Computed values

Q: What does PBEsol give for the lutetium tungsten oxide LuWO4 [Cmmm]?
A: The formation energy is -2.6 eV/atom.

Task: estimate the MACE-MPA-0 (machine-learned potential) result for BeHg2Se2Te [P3m1].
Answer: formation energy -0.3 eV/atom

Q: What does PBEsol give for Co2InAg3Al4 intermetallic [Amm2]?
A: The formation energy is -0.3 eV/atom.

Q: What does PBEsol give for the plutonium silicide PuSi3 [P4/mmm]?
A: The formation energy is -0.6 eV/atom.